- ScIrZn in P-62m: r²SCAN interband imaginary permittivity ε″ at 0.5 eV 50, interband imaginary permittivity ε″ at 0.75 eV 55, interband imaginary permittivity ε″ at 1 eV 32, interband imaginary permittivity ε″ at 1.25 eV 31, interband imaginary permittivity ε″ at 1.5 eV 35, interband imaginary permittivity ε″ at 2 eV 11